Simulation summary

CdIn2SiAs4 [I-42m], (110) surface
functional: r²SCAN+rVV10
surface energy γ: 0.74 J m-2

Ba4Be3Si20 [#223], (1 0 0) surface
functional: r2SCAN meta-GGA
surface energy γ: 0.96 J m-2

BiInO3 [#55], (1 2 2) surface
functional: r2SCAN meta-GGA
surface energy γ: 0.94 J m-2

As2O3 [P321], (11-20) surface
functional: r²SCAN+rVV10
remark: perhaps lowered by a distortion
surface energy γ: 0.13 J m-2

Li6Mn2ON2S [#7], (1 0 0) surface
functional: r2SCAN meta-GGA
remark: may be polar
surface energy γ: 0.96 J m-2

Zr4TaWTc4C5 [#28], (1 0 0) surface
functional: GGA-PBEsol
surface energy γ: 2.09 J m-2

Ag3Mn(NO3)F6 [#1], (1 -1 1) surface
functional: r2SCAN meta-GGA
remark: may be polar
surface energy γ: 0.34 J m-2

Tl2In2Se3 [#189], (10-11) surface
functional: r²SCAN+rVV10
surface energy γ: 0.43 J m-2